DFT results

Crystal; Symmetry; Method; Energy of formation [eV per atom]
YGaAl; C2/m, No. 12; DFT (r2SCAN); -0.64
PbBiS2F; P4/nmm, No. 129; r2SCAN+rVV10; -1.14